Relaxed structures from a DFT study of Al on Ge's site next to Ga on Ge's site in GeO2 (P42/mnm)

They can include metastable forms, forms that only their symmetry keeps from distorting, and reference structures, such as a clean host or a free molecule. Many lattices were held, and may come from another functional. Learned potentials proposed many of the starting structures, and made any amorphous part.

A supercell with the defect (1 Al, 1 Ga, 46 Ge and 96 O atoms, charge -1, net moment 1 μB), relaxed in HSE06:
144
Lattice="0 8.8233 8.6103 8.8233 0 -8.6103 0 8.8233 -8.6103" pbc="T T T"
O 7.47 7.47 -14.358
O 7.97 5.264 -12.915
Ge 6.623 6.623 -12.922
O 5.264 7.97 -12.916
O 7.954 9.667 -12.912
Ge 6.618 11.022 -12.917
Ge 8.819 4.405 -11.481
O 7.472 7.472 -11.479
Ge 4.405 8.819 -11.481
O 5.751 10.176 -11.478
O 7.471 11.878 -11.483
O 5.277 12.386 -10.061
O 7.977 5.264 -10.045
Ge 6.619 6.618 -10.048
O 5.265 7.977 -10.045
O 3.539 9.676 -10.036
O 7.968 9.677 -10.047
Ge 6.618 11.031 -10.048
O 7.964 14.08 -10.049
O 7.464 3.067 -8.614
Ge 4.414 4.414 -8.61
Ge 8.814 4.42 -8.599
O 5.767 5.767 -8.616
O 3.068 7.464 -8.614
O 7.474 7.474 -8.616
Ge 4.42 8.813 -8.599
O 5.767 10.174 -8.615
O 7.471 11.882 -8.61
O 7.977 0.863 -7.184
Ge 6.646 2.18 -7.175
O 5.271 3.555 -7.178
O 3.555 5.27 -7.178
O 7.955 5.287 -7.172
Ge 2.18 6.646 -7.175
Ge 6.619 6.619 -7.174
O 0.863 7.977 -7.184
O 5.288 7.955 -7.172
O 3.578 9.64 -7.187
O 7.969 9.677 -7.174
Ge 6.611 11.031 -7.174
O 5.256 12.372 -7.172
O 7.965 14.079 -7.175
Ge 6.61 15.433 -7.178
Ga 2.259 11.082 -7.13
Ge 4.418 4.418 -5.752
Ge 0.029 8.852 -5.766
O 5.756 1.351 -5.74
O 3.06 3.059 -5.748
O 7.463 3.064 -5.735
Ge 8.818 4.407 -5.745
O 1.352 5.755 -5.74
O 5.768 5.768 -5.737
O 3.064 7.463 -5.735
O 7.477 7.477 -5.736
Ge 4.407 8.818 -5.745
Ge 8.822 8.822 -5.732
O 1.347 10.17 -5.688
O 5.766 10.173 -5.737
O 3.095 11.918 -5.655
O 7.473 11.882 -5.741
Ge 4.406 13.229 -5.723
O 5.76 14.583 -5.74
O 5.272 3.562 -4.313
O 3.562 5.272 -4.313
O 7.967 5.269 -4.306
Ge 2.199 6.618 -4.307
Ge 6.626 6.626 -4.303
O 0.844 7.954 -4.302
O 5.27 7.966 -4.306
O 3.564 9.669 -4.3
O 7.977 9.682 -4.298
Ge 2.204 11.027 -4.303
Ge 6.619 11.029 -4.302
O 0.846 12.387 -4.3
O 5.291 12.397 -4.287
O 3.574 14.114 -4.287
Ge 2.206 15.442 -4.302
O 3.08 3.08 -2.91
Ge 4.43 4.43 -2.883
O 1.353 5.751 -2.868
O 5.767 5.767 -2.873
O 3.055 7.47 -2.872
O 7.47 7.47 -2.863
Ge 0.001 8.824 -2.879
Ge 4.413 8.823 -2.874
O 1.351 10.174 -2.86
O 5.76 10.177 -2.872
O 3.059 11.882 -2.859
O 7.477 11.885 -2.871
Ge 0 13.236 -2.874
Ge 4.413 13.236 -2.859
O 1.354 14.583 -2.872
O 5.77 14.593 -2.867
O 3.062 16.3 -2.871
Ge 2.264 2.263 -1.484
O 3.563 5.277 -1.451
O 0.853 3.538 -1.426
Ge 2.207 6.618 -1.437
Ge 6.611 6.611 -1.427
O 0.854 7.968 -1.437
O 5.257 7.964 -1.438
O 3.556 9.674 -1.435
O 7.965 9.679 -1.433
Ge 2.207 11.03 -1.436
Ge 6.638 11.006 -1.435
O 0.851 12.379 -1.435
O 5.27 12.378 -1.432
O 3.555 14.093 -1.432
Ge 2.182 15.462 -1.435
O 0.856 16.788 -1.433
O 1.313 1.313 -0.075
O 3.078 3.077 -0.06
Ge 4.403 4.403 -0.008
O 5.742 5.742 0.001
O 1.351 5.766 -0.005
O 7.435 7.435 0.001
O 3.059 7.471 0
Al 8.735 8.735 -0.002
Ge -0.001 8.822 0
Ge 4.413 8.824 -0.002
O 1.351 10.174 -0.001
O 5.76 10.171 0.001
O 3.058 11.881 -0.001
Ge 0.001 13.236 -0.002
O 1.348 14.583 0.001
O 0.817 3.577 1.423
O 3.549 5.256 1.438
Ge 2.208 6.611 1.436
O 0.854 7.968 1.436
O 5.256 7.964 1.435
O 3.554 9.676 1.433
Ge 2.207 11.03 1.428
O 0.853 12.377 1.433
O 1.35 5.766 2.873
O 3.059 7.473 2.869
Ge 4.413 8.823 2.868
O 1.351 10.174 2.861
Ge 0 13.236 2.868
O 0.859 7.977 4.313
O 3.557 9.677 4.301
Ge 2.204 11.027 4.286
O 0.854 12.379 4.301
O 1.372 10.195 5.733
Ge 0.009 8.832 5.773
